| Crystal | Symmetry | Theory | Calculated widest DOS gap near the Fermi level E_F [eV] | Calculated gap between the highest occupied and lowest unoccupied levels [eV] | Largest local magnetic moment (spin contribution) [Bohr magnetons] |
|---|---|---|---|---|---|
| trigonal KNiAu3C6N6 | P312 | DFT-HSE06 | 3.383 | 3.383 | 1.771 |